Within HSE, Rb3LuBrCl5 (P1) is found to have a ΔH_mix relative to Rb3LuCl6 (R-3) and Rb3LuBr6 (R-3) of -0.683 meV atom⁻¹.